First-principles data

With HISS, we obtain for a Ga2SSeTe(010) slab (Cm) (3.9 Å thick) an ionization potential of 6.4 eV. With HSE, we obtain for the (010) surface of K2AuAgO4 (Amm2) (10.7 Å film) an ionization potential of 4.9 eV. Calculations on the (110) surface of Cs2AgIrCl6 (Fm-3m) (10.7 Å film) with r²SCAN yield an ionization potential of 5.7 eV. Calculations on a Rb3AuI2(100) slab (I4/mmm) (7.6 Å thick) with r²SCAN yield an ionization potential of 4.8 eV. With r2SCAN+D3(BJ), we obtain for an Y2CF2(11-20) slab (P-3m1) (9.1 Å thick) an ionization potential of 3.0 eV. With r2SCAN+D3(BJ), we obtain for a 2D slab of alpha-SnO (2-layer slab) an ionization potential of 4.7 eV. As measured, SnO (P4/nmm) has an ionisation energy of 4.65 eV (film, p-type, measured in air, photoelectron spectroscopy in air). With r²SCAN, we obtain for a Cs2AuH5(100) slab (I4mm) (9.3 Å thick) an ionization potential of 3.2 eV. Calculations on a MgCN2(110) slab (I-42d) (15.8 Å thick) with MS1 (remark: doubtful: the cells may differ in a second way, such as a distortion that only some of them made, so their differences needn't come from the stated change) yield an ionization potential of 6.4 eV. Calculations on a Ca4PbTe5(100) slab (I4/mmm) (6.7 Å thick) with HSE yield an ionization potential of 4.3 eV. Calculations on a Cs2Cd2OSe2(010) slab (C2/m) (4.3 Å thick) with HSE yield an ionization potential of 3.5 eV. Calculations on a 2D slab of MgSn3O4 with GGA-PBEsol (remark: doubtful) yield an ionization potential of 3.4 eV. Calculations on an anticotunnite Mg2Si(010) slab (4.2 Å thick) with r²SCAN yield an ionization potential of 3.2 eV. Calculations on an AgF(10-10) slab (P63/mmc) (13.2 Å thick) with HSE12 yield an ionization potential of 6.5 eV. With DFT-LDA, we obtain for a 2D slab of Pb2CdO2I2 (C2/m) (2-layer slab) an ionization potential of 5.8 eV. With r²SCAN, we obtain for a SrThCl6(10-10) slab (R-3) (9.8 Å thick) an ionization potential of 7.0 eV. With r²SCAN, we obtain for an YAgSe2(001) slab (P-421m) (8.6 Å thick) an ionization potential of 5.7 eV.